Calculated properties

Crystal & Space group & Method & Fröhlich αe & Large electron polaron binding energy [meV] & Electron large-polaron effective mass [m_0] & Hole Fröhlich coupling constant α & Large-polaron binding energy Ep (holes) [meV] & Average LO phonon energy [meV] \\
\hline
delafossite CuScO2 & No. 166 & DFT-r2SCAN & 1.31 & 90.2 & 0.952 & 2.23 & 155.0 & 67 \\